First-principles data

When InGaAl4N6 (space group Cm) is calculated with DFT (PBE), the enthalpy of formation is -1.0 eV/atom.

We ran revPBE+D3(BJ) on Al₂PSb (space group R3̄m, no. 166) and found that its enthalpy of formation is -0.2 eV/atom.

We ran DFT (PBE) on WP (space group Fm3̄m, no. 225) and found that its enthalpy of formation is 0.4 eV/atom.

When CaTiO₃ (space group R3m, no. 160) is calculated with SevenNet-l3i5 (machine-learned potential), the enthalpy of formation is -3.1 eV/atom. As measured, CaTiO3 (Pnma) has a formation enthalpy of -1660.6 kJ/mol (298 K).